First-principles data

## cubic Li2PtAl (110) surface (space group No. 216), film 6.4 angstroms in thickness
PBEsol results
D(E) averaged from about 0.2 eV below to about 0.2 eV above E_F: 0.419 states/eV per atom

## tetragonal BaLa3 (110) surface (space group No. 123), film 13.1 angstroms in thickness
LDA results
D(E) averaged from about 0.2 eV below to about 0.2 eV above E_F: 1.821 states/eV per atom